Calculated properties

## MoSe3SnTe (space group Pm, no. 6)
hybrid DFT (HSE06) results
remark: doubtful: it includes the strain energy of another functional's geometry
formation energy: -0.17 eV per atom

## zirconium platinum selenide Zr2Pt3Se10 (space group C2/m, no. 12)
r2SCAN+rVV10 results
formation energy: -0.87 eV per atom

## Ta-Mo-Fe compound Ta2Mo3Fe (space group R-3m, no. 166)
SevenNet-0 (machine-learned potential) results
formation energy: -0.14 eV per atom

## CdPb3SSe3 (space group Imm2, no. 44), nanosheet, 1-layer
SCAN results
remark: doubtful: it includes the strain energy of another functional's geometry
formation energy: -0.49 eV per atom

## Ca-Mg-Y compound Ca2Mg5Y (space group I4/mmm, no. 139)
PET-OMAD-S (machine-learned potential) results
formation energy: -0.07 eV per atom

## TiRhCu2 (space group I4/mmm)
MACE-MPA-0 (machine-learned potential) results
formation energy: -0.38 eV per atom

## K3NaAg2SbBi (space group Pm)
DFT (r2SCAN) results
formation energy: -0.44 eV per atom

## Mg-Pt-Al compound Mg5Pt6Al (space group Immm, no. 71)
hybrid DFT (HSE06) results
remark: doubtful: it includes the strain energy of another functional's geometry
formation energy: -1.04 eV per atom

## Ga6S2SeTe3 (space group Cm, no. 8), nanosheet, 1-layer
r2SCAN+D3(BJ) results
formation energy: -0.50 eV per atom

## Sr2Ti2AsSbOF2 (space group I4mm)
DFT-PBEsol results
formation energy: -2.36 eV per atom

## lanthanum palladium phosphide La2Pd6P (space group R-3m, no. 166)
DFT (r2SCAN) results
formation energy: -0.90 eV per atom

## GeNi3Pt2Si3 (space group Amm2, no. 38)
DFT (r2SCAN) results
formation energy: -0.36 eV per atom

## AsAuN2Ti4 (space group P-6m2, no. 187)
SevenNet-l3i5 (machine-learned potential) results
formation energy: -1.23 eV per atom

## iron cobalt boride FeCo2B (space group Pna21, no. 33)
DFT (r2SCAN) results
formation energy: -0.14 eV per atom

## ordered PbSnSe0.25S1.25Te0.5 (space group Fmm2, no. 42)
AM05 results
remark: doubtful: it includes the strain energy of another functional's geometry
formation energy: -0.42 eV per atom

## SrP2 (space group P21/c)
PET-OMat-S (machine-learned potential) results
formation energy: -0.80 eV per atom

## strontium copper oxide Sr3Cu2O5 (space group Immm, no. 71)
DFT-PBEsol results
formation energy: -2.01 eV per atom

## Ba3Zn11 (space group Immm)
DFT-PBEsol results
formation energy: -0.13 eV per atom

## V-W compound VW (space group P4/nmm, no. 129)
DFT-PBEsol results
formation energy: -0.07 eV per atom

## Mg2Ga (space group P-62m)
DFT (r2SCAN) results
formation energy: -0.15 eV per atom
experiment: Mg2Ga (P-62c): formation enthalpy -27.2 kJ/mol (derived from measured fusion and liquid mixing enthalpies, fusion and mixing calorimetry)

## Sb4TeSe3Br4 (space group P3m1)
DFT (r2SCAN) results
remark: doubtful: it includes the strain energy of another functional's geometry
formation energy: -0.50 eV per atom

## Mg-In-Ga compound Mg4In4Ga (space group Cm, no. 8)
MACE-MPA-0 (machine-learned potential) results
formation energy: -0.06 eV per atom

## Pt-Cu-Al compound Pt4Cu3Al (space group C2/m, no. 12)
DFT (r2SCAN) results
formation energy: -0.48 eV per atom

## tungsten boride W4B3 (space group C2/m, no. 12)
WC results
remark: doubtful: it includes the strain energy of another functional's geometry
formation energy: -0.29 eV per atom